Computed values

According to r2SCAN shifted to the HSE06 gap, the calcium lutetium ruthenium oxide Ca2LuRuO6 [P2_1/c, monoclinic] has a 589 nm index of refraction with vibration direction approximately normal to (100) of 2.39, an index of refraction for b-polarized light (589 nm) of 2.43 and a refractive index at 589 nm at 9° to the c axis of 2.45.
According to r2SCAN shifted to the HSE06 gap, KCrAlH6 [P-6m2] has an ordinary-ray index of refraction at a wavelength of 589 nm of 2.11 and a RI at 589 nm (along c) of 1.90.
According to r2SCAN+rVV10 shifted to the HSE06 gap, TiC5H5Cl3 [P2_1/m, monoclinic] has a refractive index at 589 nm at 41° to the c axis of 1.92, an index of refraction for b-polarized light (589 nm) of 1.92 and a refractive index for 589 nm light polarised at an angle of 13° to the a-axis of 1.94.
At the r2SCAN shifted to the HSE06 gap level, BaCu2SiS4 [I222] shows a refractive index na at 589 nm of 2.47, an index of refraction for b-polarized light (589 nm) of 2.42 and a RI at 589 nm (along c) of 2.47.
At the r2SCAN+rVV10 shifted to the HSE06 gap level, Ag6 Br5 F1 [P3m1, trigonal] shows an ordinary-ray index of refraction at a wavelength of 589 nm of 2.11 and a RI at 589 nm (along c) of 2.32.
According to r2SCAN+rVV10 shifted to the HSE06 gap, HfHTeBr [R3m] has an ordinary-ray index of refraction at a wavelength of 589 nm of 3.46 and a RI at 589 nm (along c) of 2.90.
At the r2SCAN+rVV10 shifted to the HSE06 gap level, livingstonite HgSb4S8 shows a 589 nm index of refraction with vibration direction approximately normal to (100) of 3.49, a refractive index at 589 nm at 7° to the c axis of 3.94 and an index of refraction for b-polarized light (589 nm) of 4.18.
According to r2SCAN shifted to the HSE06 gap, H2 Mn1 Np1 O6 [P-1, triclinic] has a n (λ = 589 nm, E at 46° to b) of 2.03, a refractive index for 589 nm light polarised at an angle of 22° to the a-axis of 2.65 and a refractive index at 589 nm at 43° to the c axis of 2.97.
At the r2SCAN shifted to the HSE06 gap level, the barium calcium neptunium oxide Ba2CaNpO6 [P2_1/c, monoclinic] shows an index of refraction for b-polarized light (589 nm) of 1.98, a refractive index at 589 nm approximately along c* of 1.98 and a refractive index for 589 nm light polarised at an angle of 9° to the a-axis of 1.99.
At the r2SCAN+rVV10 shifted to the HSE06 gap level, C6H18Cl4P2Re [P2_1/c, monoclinic] shows a refractive index for 589 nm light polarised at an angle of 48° to the a-axis of 1.85, an index of refraction for b-polarized light (589 nm) of 1.86 and a refractive index at 589 nm at 37° to the c axis of 1.89.
At the r2SCAN+rVV10 shifted to the HSE06 gap level, GaRhSe3 [Pnma] shows a refractive index na at 589 nm of 3.72, an index of refraction for b-polarized light (589 nm) of 3.91 and a RI at 589 nm (along c) of 3.59.
According to r2SCAN+U shifted to the HSE06 gap, the strontium vanadium oxide SrV4O8 [C2/m, monoclinic] has an index of refraction for b-polarized light (589 nm) of 2.00, a refractive index at 589 nm normal to the ab plane of 1.92 and a refractive index na at 589 nm of 3.36.
At the r2SCAN shifted to the HSE06 gap level, the silver zinc fluoride AgZnF5 [C2/c, monoclinic] shows a refractive index at 589 nm at 4° to the c axis of 1.51, an index of refraction for b-polarized light (589 nm) of 2.67 and a 589 nm index of refraction with vibration direction approximately normal to (100) of 3.31.
According to r2SCAN+rVV10 shifted to the HSE06 gap, C33H24N4 [P1, triclinic] has a n (λ = 589 nm, E at 20° to b) of 1.99, a refractive index for 589 nm light polarised at an angle of 8° to the a-axis of 2.15 and a refractive index at 589 nm at 20° to the c axis of 2.42.
According to r2SCAN+rVV10 shifted to the HSE06 gap, the yttrium rhodium bromide Y7RhBr12 [R-3, rhombohedral] has an ordinary-ray index of refraction at a wavelength of 589 nm of 1.93 and a RI at 589 nm (along c) of 2.26.
At the r2SCAN+rVV10 shifted to the HSE06 gap level, Cl2 F1 Np1 [Cm, monoclinic] shows a refractive index at 589 nm normal to the bc plane of 1.81, an index of refraction for b-polarized light (589 nm) of 1.86 and a RI at 589 nm (along c) of 1.86.